{"formula": "zinc-blende GaAs", "sg": "F-43m", "case": "interstitial Ga, charge +1", "xc": "r²SCAN", "remark": "such values missed their lab check; one k-point can split like atoms by about 0.3 eV", "As 3d ΔBE (initial state, defective minus perfect crystal, 6-atom average at 2.9 Å from the defect center) [eV]": 0.39}
{"formula": "zinc-blende aluminum arsenide", "case": "carbon-on-arsenic substitution (C_As), charge state -1", "xc": "r²SCAN", "remark": "such values missed their lab check", "As 3d ΔBE (initial state, defective minus perfect crystal, 11-atom average at 3.9 Å from the defect center) [eV]": -0.34}
{"formula": "cubic boron arsenide", "sg": "F-43m", "case": "hydrogen–vacancy defect pair (H_i–V_B), charge state -2", "xc": "r²SCAN", "remark": "such values missed their lab check", "As 3d initial-state CLS (binding-energy scale, perfect-crystal reference) of one atom at a distance of 1.9 Å from the defect centre [eV]": -0.87, "As 3d ΔBE (initial state, defective minus perfect crystal, 3-atom average at 2.2 Å from the defect center) [eV]": -2.11}
{"formula": "CuAu-I ordered In0.5Ga0.5As", "sg": "P-4m2", "case": "hydrogen–carbon defect pair (H_i–C_As), ordered model with indium and gallium on alternate (001) planes (actual alloy mostly disordered), defect charge 0", "xc": "r²SCAN", "remark": "such values missed their lab check; one k-point can split like atoms by about 0.3 eV", "As 3d ΔBE (initial state, defective minus perfect crystal, 2-atom average at 3.8 Å from the defect center) [eV]": -0.06, "As 3d ΔBE (initial state, defective minus perfect crystal, 2-atom average at 3.9 Å from the defect center) [eV]": 0.21, "As 3d ΔBE (initial state, defective minus perfect crystal, 2-atom average at 4.1 Å from the defect center) [eV]": -0.03, "initial-state As 3d ΔBE referenced to the defect-free host (1 atom, distance to defect center 4.2 Å, algebraic minimum over 2 nonequivalent sites at that distance) [eV]": -0.14, "As 3d BE shift vs. defect-free bulk in the initial-state approximation (single atom 4.2 Å from the defect centre, higher-valued of 2 environments at this distance) [eV]": 0.16, "As 3d ΔBE (initial state, defective minus perfect crystal, 2-atom average at 4.5 Å from the defect center) [eV]": -0.13}